Relaxed structures from a DFT study of octafluorocyclobutane adsorbed on Si(111), with one Cl on each top Si atom

They can include metastable forms and reference structures, such as a clean host or a free molecule. Learned potentials proposed many of the starting structures, and made any amorphous part.

A slab (C4Cl9F8H9Si54), relaxed in r2SCAN+rVV10 with the first 27 atoms held:
84
Lattice="11.531 0 0 -5.7655 9.9862 0 0 0 32" pbc="T T F"
H 1.921 1.11 5
H 5.765 1.11 5
H 9.609 1.11 5
H 0 4.439 5
H 3.843 4.439 5
H 7.687 4.439 5
H -1.922 7.767 5
H 1.921 7.767 5
H 5.765 7.767 5
Si 1.922 1.11 6.495
Si 5.766 1.11 6.495
Si 9.609 1.11 6.495
Si 0 4.438 6.495
Si 3.844 4.438 6.495
Si 7.687 4.438 6.495
Si -1.922 7.767 6.495
Si 1.922 7.767 6.495
Si 5.766 7.767 6.495
Si 0 0 7.28
Si 3.844 0 7.28
Si 7.687 0 7.28
Si -1.922 3.329 7.28
Si 1.922 3.329 7.28
Si 5.766 3.329 7.28
Si -3.844 6.657 7.28
Si 0 6.657 7.28
Si 3.844 6.657 7.28
Si 0.001 0 9.629
Si 3.845 -0.001 9.628
Si 7.687 0 9.629
Si -1.921 3.329 9.629
Si 1.922 3.329 9.628
Si 5.766 3.329 9.628
Si -3.843 6.658 9.628
Si 0 6.659 9.628
Si 3.844 6.658 9.628
Si 0.001 2.219 10.416
Si 3.845 2.218 10.412
Si 7.689 2.219 10.415
Si -1.921 5.548 10.416
Si 1.922 5.549 10.413
Si 5.767 5.548 10.412
Si -3.842 8.877 10.415
Si 0.001 8.877 10.418
Si 3.844 8.877 10.415
Si 0.001 2.22 12.771
Si 3.845 2.219 12.766
Si 7.689 2.22 12.771
Si -1.92 5.549 12.772
Si 1.922 5.549 12.767
Si 5.768 5.549 12.766
Si -3.841 8.878 12.771
Si 0.002 8.878 12.776
Si 3.845 8.877 12.77
Si 1.925 1.111 13.541
Si 5.767 1.113 13.544
Si 9.611 1.11 13.541
Si 0.003 4.439 13.542
Si 3.845 4.439 13.529
Si 7.688 4.439 13.54
Si -1.92 7.767 13.543
Si 1.925 7.766 13.543
Si 5.768 7.767 13.537
Cl 1.928 1.112 15.604
Cl 5.766 1.123 15.606
Cl 9.611 1.109 15.604
Cl 0.006 4.439 15.604
Cl 3.836 4.434 15.589
Cl 7.68 4.443 15.601
Cl -1.922 7.766 15.606
Cl 1.934 7.76 15.605
Cl 5.769 7.758 15.598
F 4.007 6.557 18.099
F 5.671 3.622 18.168
F 6.634 6.11 18.337
F 3.095 4.115 18.699
C 4.373 6.128 19.313
C 5.466 4.2 19.359
C 5.889 5.714 19.369
C 3.967 4.63 19.565
F 3.98 6.994 20.245
F 5.987 3.451 20.329
F 6.469 6.07 20.522
F 3.55 4.423 20.82

A slab (C4Cl9F8H9Si54), relaxed in r2SCAN+rVV10 with the first 27 atoms held:
84
Lattice="11.531 0 0 -5.7655 9.9862 0 0 0 32" pbc="T T F"
H 1.921 1.11 5
H 5.765 1.11 5
H 9.609 1.11 5
H 0 4.439 5
H 3.843 4.439 5
H 7.687 4.439 5
H -1.922 7.767 5
H 1.921 7.767 5
H 5.765 7.767 5
Si 1.922 1.11 6.495
Si 5.766 1.11 6.495
Si 9.609 1.11 6.495
Si 0 4.438 6.495
Si 3.844 4.438 6.495
Si 7.687 4.438 6.495
Si -1.922 7.767 6.495
Si 1.922 7.767 6.495
Si 5.766 7.767 6.495
Si 0 0 7.28
Si 3.844 0 7.28
Si 7.687 0 7.28
Si -1.922 3.329 7.28
Si 1.922 3.329 7.28
Si 5.766 3.329 7.28
Si -3.844 6.657 7.28
Si 0 6.657 7.28
Si 3.844 6.657 7.28
Si 0.002 -0.001 9.628
Si 3.844 0 9.629
Si 7.688 0 9.629
Si -1.921 3.329 9.629
Si 1.923 3.328 9.628
Si 5.767 3.329 9.629
Si -3.843 6.659 9.629
Si 0.001 6.658 9.628
Si 3.845 6.658 9.628
Si 0.002 2.218 10.413
Si 3.846 2.219 10.415
Si 7.689 2.219 10.416
Si -1.921 5.548 10.414
Si 1.923 5.548 10.413
Si 5.768 5.548 10.415
Si -3.842 8.877 10.419
Si 0.001 8.877 10.415
Si 3.846 8.877 10.415
Si 0.002 2.218 12.768
Si 3.846 2.219 12.77
Si 7.69 2.219 12.772
Si -1.92 5.549 12.768
Si 1.925 5.549 12.767
Si 5.769 5.549 12.771
Si -3.841 8.877 12.777
Si 0.002 8.877 12.771
Si 3.847 8.877 12.771
Si 1.925 1.112 13.544
Si 5.768 1.109 13.542
Si 9.613 1.11 13.542
Si 0.003 4.438 13.532
Si 3.847 4.439 13.537
Si 7.691 4.439 13.542
Si -1.917 7.766 13.544
Si 1.925 7.767 13.538
Si 5.768 7.767 13.544
Cl 1.925 1.122 15.607
Cl 5.767 1.108 15.604
Cl 9.615 1.111 15.604
Cl -0.004 4.433 15.592
Cl 3.842 4.442 15.598
Cl 7.694 4.439 15.605
Cl -1.907 7.759 15.607
Cl 1.927 7.76 15.599
Cl 5.764 7.764 15.606
F 1.926 3.608 18.124
F 0.251 6.504 18.127
F 2.892 6.099 18.301
F -0.63 4.061 18.767
C 1.764 4.166 19.331
C 2.175 5.683 19.345
C 0.655 6.083 19.332
C 0.272 4.582 19.598
F 2.328 3.408 20.268
F 0.28 6.949 20.272
F 2.779 6.031 20.488
F -0.091 4.37 20.868

A slab (C4Cl9F8H9Si54), relaxed in r2SCAN+rVV10 with the first 27 atoms held:
84
Lattice="11.531 0 0 -5.7655 9.9862 0 0 0 32" pbc="T T F"
H 1.921 1.11 5
H 5.765 1.11 5
H 9.609 1.11 5
H 0 4.439 5
H 3.843 4.439 5
H 7.687 4.439 5
H -1.922 7.767 5
H 1.921 7.767 5
H 5.765 7.767 5
Si 1.922 1.11 6.495
Si 5.766 1.11 6.495
Si 9.609 1.11 6.495
Si 0 4.438 6.495
Si 3.844 4.438 6.495
Si 7.687 4.438 6.495
Si -1.922 7.767 6.495
Si 1.922 7.767 6.495
Si 5.766 7.767 6.495
Si 0 0 7.28
Si 3.844 0 7.28
Si 7.687 0 7.28
Si -1.922 3.329 7.28
Si 1.922 3.329 7.28
Si 5.766 3.329 7.28
Si -3.844 6.657 7.28
Si 0 6.657 7.28
Si 3.844 6.657 7.28
Si 7.688 -0.001 9.629
Si -1.922 3.329 9.628
Si 1.923 3.329 9.628
Si 5.767 3.329 9.628
Si -3.843 6.655 9.628
Si 0 6.657 9.629
Si 3.845 6.657 9.629
Si -5.765 9.985 9.628
Si -1.921 9.985 9.628
Si 0 2.219 10.412
Si 3.846 2.219 10.412
Si 7.689 2.218 10.417
Si -1.921 5.547 10.417
Si 1.923 5.547 10.415
Si 5.767 5.547 10.416
Si -3.842 8.873 10.411
Si 0.001 8.876 10.417
Si 3.845 8.876 10.417
Si 0 2.219 12.766
Si 3.847 2.219 12.765
Si 7.689 2.218 12.774
Si -1.92 5.547 12.773
Si 1.923 5.547 12.77
Si 5.767 5.547 12.772
Si -3.842 8.873 12.765
Si 0.001 8.876 12.773
Si 3.845 8.876 12.773
Si 1.924 1.107 13.525
Si 5.766 1.109 13.543
Si 9.613 1.109 13.543
Si 0.003 4.436 13.541
Si 3.845 4.436 13.539
Si 7.689 4.437 13.543
Si -1.921 7.767 13.543
Si 1.924 7.765 13.543
Si 5.768 7.767 13.542
Cl 1.925 1.092 15.584
Cl 5.758 1.113 15.605
Cl 9.623 1.113 15.606
Cl 0.011 4.426 15.602
Cl 3.84 4.428 15.601
Cl 7.69 4.436 15.606
Cl -1.923 7.769 15.605
Cl 1.924 7.761 15.605
Cl 5.772 7.768 15.605
F 0.269 2.14 18.136
F 3.659 2.161 18.102
F 1.953 4.207 18.31
F 1.983 0.155 18.668
C 0.867 2.248 19.328
C 3.084 2.262 19.306
C 1.969 3.369 19.347
C 1.985 1.163 19.541
F -0.046 2.326 20.295
F 4.015 2.352 20.254
F 1.976 4.055 20.496
F 2 0.69 20.793

A slab (C4Cl9F8H9Si54), relaxed in r2SCAN+rVV10 with the first 27 atoms held:
84
Lattice="11.531 0 0 -5.7655 9.9862 0 0 0 32" pbc="T T F"
H 1.921 1.11 5
H 5.765 1.11 5
H 9.609 1.11 5
H 0 4.439 5
H 3.843 4.439 5
H 7.687 4.439 5
H -1.922 7.767 5
H 1.921 7.767 5
H 5.765 7.767 5
Si 1.922 1.11 6.495
Si 5.766 1.11 6.495
Si 9.609 1.11 6.495
Si 0 4.438 6.495
Si 3.844 4.438 6.495
Si 7.687 4.438 6.495
Si -1.922 7.767 6.495
Si 1.922 7.767 6.495
Si 5.766 7.767 6.495
Si 0 0 7.28
Si 3.844 0 7.28
Si 7.687 0 7.28
Si -1.922 3.329 7.28
Si 1.922 3.329 7.28
Si 5.766 3.329 7.28
Si -3.844 6.657 7.28
Si 0 6.657 7.28
Si 3.844 6.657 7.28
Si 0 -0.001 9.628
Si 3.845 0 9.628
Si 7.688 0 9.629
Si -1.923 3.329 9.628
Si 1.922 3.329 9.628
Si 5.767 3.329 9.628
Si -3.843 6.656 9.628
Si 0 6.657 9.629
Si 3.844 6.657 9.629
Si -0.001 2.22 10.411
Si 3.846 2.22 10.411
Si 7.688 2.218 10.418
Si -1.921 5.547 10.418
Si 1.922 5.548 10.416
Si 5.767 5.548 10.416
Si -3.843 8.874 10.411
Si 0.001 8.876 10.417
Si 3.844 8.876 10.417
Si -0.001 2.22 12.764
Si 3.847 2.221 12.764
Si 7.689 2.218 12.776
Si -1.92 5.547 12.775
Si 1.922 5.548 12.772
Si 5.767 5.548 12.773
Si -3.843 8.873 12.764
Si 0 8.877 12.773
Si 3.844 8.876 12.773
Si 1.924 1.109 13.52
Si 5.765 1.109 13.544
Si 9.613 1.109 13.544
Si 0.003 4.435 13.544
Si 3.845 4.438 13.541
Si 7.689 4.437 13.544
Si -1.922 7.767 13.542
Si 1.923 7.767 13.543
Si 5.768 7.767 13.542
Cl 1.92 1.111 15.578
Cl 5.75 1.11 15.606
Cl 9.624 1.11 15.607
Cl 0.007 4.424 15.607
Cl 3.844 4.432 15.602
Cl 7.689 4.437 15.607
Cl -1.929 7.775 15.604
Cl 1.922 7.767 15.605
Cl 5.774 7.772 15.604
F -1.949 9.892 18.149
F 3.291 2.51 18.183
F -4.568 9.44 18.25
F 0.677 2.06 18.404
C 1.687 0.039 19.347
C 3.233 0.329 19.274
C 2.945 1.876 19.307
C 1.401 1.586 19.421
F -1.856 9.874 20.337
F 3.461 2.503 20.366
F -4.455 9.35 20.434
F 0.871 1.974 20.584
